Crystal & Symmetry & Theory & Mean electron effective mass [m_e] \\
\hline
InGeSe & R-3m, no. 166 & HSE06 with spin-orbit coupling where it matters, over all directions & 0.09 \\
CdClF & P4/nmm & r2SCAN+rVV10, without spin-orbit coupling, over all directions & 0.28 \\